Simulation summary

[GGA-PBE] Cu3In2AlO6 (C2/m): G_VRH = 47.93 GPa, Hill-averaged Young's modulus = 128.5 GPa
[GGA-PBEsol] KBe2BO3F2 (R32), neutral fluorine vacancy defect, 36-atom simulation cell: avg. 1NN radial relaxation around the defect (+ outward, − inward) = 0.078 Å, largest displacement of a host atom = 0.078 Å